First-principles data

With DD-r²SCAN, we obtain for iridium in an interstitial position (Ir_{i}) in zinc-blende GaAs (space group F-43m) (lowest-energy configuration for each charge state) a lowest eigenvalue of the elastic dipole tensor in charge state -1, with the Fermi level at the VBM (positive for lattice expansion) of 7.4 eV, an intermediate principal value of the elastic dipole tensor (positive = expansive) for charge state -1, Fermi level at the VBM of 7.5 eV and a largest elastic dipole eigenvalue at charge -1, Fermi energy at the valence-band maximum (positive if the lattice expands) of 10.1 eV.
Calculations on Al impurity at the coincidence interface of (111)-oriented Ir and (0001)-oriented Ti (substitution at the Ir site under greatest compression, one solute per 1.02 nm², 16:13 surface-cell ratio, relative rotation 13.9°, Ti under 2.7% and 2.7% strain) with DFT (r2SCAN) (remark: not checked against measurements; an idealized interface, with no sites tried inside the Ti; the interface's composition is only metastable; a lower structure may exist) yield a segregation energy ΔE_seg from a bulk Ir substitutional site (negative if bound) of 0.02 eV.
Calculations on the ligand transfer O* + Hacnac → O-H* + acnac* (acnac = 4-iminopent-2-en-2-olate), which hands acnac to a top Hf atom (originally bonded to 6 O) on HfO2(-111) (monoclinic phase, bare surface) (lateral cell area of 1.31 nm²) with transition-state theory on r²SCAN+rVV10 (remark: not checked against measurements; the barrier may be largely the molecule's release from another site) yield a log10 of the first-order rate constant in s⁻¹ for reaction of the adsorbed reactant at 150 °C of 9.5, a log10 of the first-order rate constant in s⁻¹ for reaction of the adsorbed reactant at 250 °C of 10.1 and a log10 of the first-order rate constant in s⁻¹ for reaction of the adsorbed reactant at 350 °C of 10.5.
Calculations on gas-phase Ru(p-cymene)(TMM) + CH3 ⟶ Ru(cyclo[C(CH(CH2)(CH3))CHCHC(CH3)CHCH])(TMM) + CH4 (cymene: p-cymene, tmm: trimethylenemethane) with ωB97M-V//ωB97X-D3(BJ) yield an Eckart tunneling coefficient of the highest-lying transition state at 100 °C of 13, an Eckart tunneling coefficient of the highest-lying transition state at 200 °C of 4.3, an Eckart tunneling coefficient of the highest-lying transition state at 300 °C of 2.6 and an Eckart tunneling coefficient of the highest-lying transition state at 400 °C of 2.